LAK on r2SCAN geometries predicts that an In atom (bonded to 5 O; to 6 O without the defect; 2.64 Å from the defect) at an O vacancy holding one H (charge -1; as H on metal; the missing O was bonded to 2 In and 1 Ga; nearest metals Ga at 2.0 Å, In at 2.6 Å, In at 2.9 Å, Ga at 2.9 Å and Zn at 3.3 Å) in amorphous InGaZnO4 of low density (5.53 g/cm³) (remark: such values missed their lab check, which had only other elements; a learned potential made the glass; metals trap two of the electrons, and in HSE06 such forms are almost never as stable as charge +1) has a quadrupole coupling C_Q of ¹¹⁵In of 222 MHz.